DFT results

Within r2SCAN, rhombohedral Zr2GaC in R3m, #160 is found to have a field gradient Vzz (Ga) of -17.2 ×10²¹ V/m², a field gradient's asymmetry (Ga) of 0.00, a quadrupole coupling size (Ga) of 71.0 MHz, a highest NQR line (Ga) of 35.5 MHz, a field gradient Vzz (C) of 0.32 ×10²¹ V/m² and a field gradient's asymmetry (C) of 0.00. Within r2SCAN, Ca2Pt3ZnSi4 in P-4m2 is found to have a field gradient Vzz (Ca) of 1.30 ×10²¹ V/m², a field gradient's asymmetry (Ca) of 0.44, a quadrupole coupling size (Ca) of 1.29 MHz, a highest NQR line (Ca) of 0.270 MHz, a field gradient Vzz (Zn) of -1.51 ×10²¹ V/m² and a field gradient's asymmetry (Zn) of 0.00. orthorhombic LaPd2Bi in Pmmn, #59 was studied in r2SCAN, where its field gradient Vzz (La) equals -3.93 ×10²¹ V/m², its field gradient's asymmetry (La) equals 0.71, its quadrupole coupling size (La) equals 19.6 MHz, its highest NQR line (La) equals 3.97 MHz, its field gradient Vzz (Pd) equals 13.5 ×10²¹ V/m² and its field gradient's asymmetry (Pd) equals 0.23. Within r2SCAN+U, La2ZnMoO6 in P-1 is found to have a field gradient Vzz (La) of -13.6 ×10²¹ V/m², a field gradient's asymmetry (La) of 0.70, a quadrupole coupling size (La) of 67.6 MHz, a highest NQR line (La) of 13.7 MHz, a field gradient Vzz (Zn) of 2.72 ×10²¹ V/m² and a field gradient's asymmetry (Zn) of 0.94. Within r2SCAN, hexagonal Ho3Mn3Ga2Si in P-62m, #189 is found to have a field gradient Vzz (Mn) of 3.06 ×10²¹ V/m², a field gradient's asymmetry (Mn) of 0.96, a quadrupole coupling size (Mn) of 24.4 MHz, a highest NQR line (Mn) of 6.49 MHz, a field gradient Vzz (Ga) of 2.85 ×10²¹ V/m² and a field gradient's asymmetry (Ga) of 0.81. Within r2SCAN, monoclinic CrCo5 in Cm, #8 is found to have a field gradient Vzz (Cr) of -0.59 ×10²¹ V/m², a field gradient's asymmetry (Cr) of 0.04, a quadrupole coupling size (Cr) of 2.15 MHz and a highest NQR line (Cr) of 1.08 MHz. cubic MgAl5S8 in F-43m, #216 was studied in r2SCAN, where its field gradient Vzz (Mg) equals 0.00 ×10²¹ V/m². Within r2SCAN+rVV10, orthorhombic Sr3Bi2O in Cmcm, #63 is found to have a field gradient Vzz (O) of -1.10 ×10²¹ V/m², a field gradient's asymmetry (O) of 0.99, a quadrupole coupling size (O) of 0.683 MHz and a highest NQR line (O) of 0.181 MHz. Within r2SCAN+rVV10, monoclinic TlMgAuSe2 in P2/c, #13 is found to have a field gradient Vzz (Se) of 19.3 ×10²¹ V/m² and a field gradient's asymmetry (Se) of 0.25. Within r2SCAN, monoclinic La3ScMg in C2/m, #12 is found to have a field gradient Vzz (Sc) of 1.51 ×10²¹ V/m², a field gradient's asymmetry (Sc) of 0.96, a quadrupole coupling size (Sc) of 8.04 MHz, a highest NQR line (Sc) of 1.55 MHz, a field gradient Vzz (Mg) of 0.73 ×10²¹ V/m² and a field gradient's asymmetry (Mg) of 0.35. Within r2SCAN, Na4CdTeO6 in C2 is found to have a field gradient Vzz (Cd) of 7.98 ×10²¹ V/m², a field gradient's asymmetry (Cd) of 0.22, a field gradient Vzz (Te) of -2.65 ×10²¹ V/m² and a field gradient's asymmetry (Te) of 0.01. orthorhombic C4H3N3O in Pna2_1, #33 was studied in r2SCAN+rVV10, where its field gradient Vzz (O) equals 12.7 ×10²¹ V/m², its field gradient's asymmetry (O) equals 0.55, its quadrupole coupling size (O) equals 7.84 MHz and its highest NQR line (O) equals 2.23 MHz. rhombohedral Mn3TeO6 in R-3, #148 was studied in r2SCAN+U, where its field gradient Vzz (Mn) equals -2.60 ×10²¹ V/m², its field gradient's asymmetry (Mn) equals 0.70, its quadrupole coupling size (Mn) equals 20.7 MHz and its highest NQR line (Mn) equals 5.76 MHz. Within r2SCAN, monoclinic Na2Cr2SnSe6 in C2/m, #12 is found to have a field gradient Vzz (Na) of -0.33 ×10²¹ V/m², a field gradient's asymmetry (Na) of 0.21, a quadrupole coupling size (Na) of 0.827 MHz, a highest NQR line (Na) of 0.417 MHz, a field gradient Vzz (Cr) of 0.33 ×10²¹ V/m² and a field gradient's asymmetry (Cr) of 0.28. hexagonal Sr10Bi3Sb3 in P-62m, #189 was studied in r2SCAN+rVV10, where its field gradient Vzz (Bi) equals 13.4 ×10²¹ V/m², its field gradient's asymmetry (Bi) equals 0.68, its quadrupole coupling size (Bi) equals 137 MHz, its highest NQR line (Bi) equals 22.0 MHz, its field gradient Vzz (Sb) equals 5.28 ×10²¹ V/m² and its field gradient's asymmetry (Sb) equals 0.82. monoclinic MnSe3O9 in Cc, #9 was studied in r2SCAN+U, where its field gradient Vzz (Mn) equals 2.64 ×10²¹ V/m², its field gradient's asymmetry (Mn) equals 0.38, its quadrupole coupling size (Mn) equals 21.1 MHz and its highest NQR line (Mn) equals 6.15 MHz.